Calculated properties

Crystal; Symmetry; Case; Functional; Remark; Result
TiB2; P6/mmm; Ga migration by the interstitial mechanism; RPBE on r2SCAN geometries; "not checked against measurements; may not be converged with the cell's size"; solution energy at the highest saddle point, relative to bulk Ga 11.98 eV
TaN; P-62m; Pd migration by the interstitial mechanism; PBEsol on r2SCAN geometries; "not checked against measurements; may not be converged with the cell's size"; solution energy at the highest saddle point, relative to bulk Pd 10.52 eV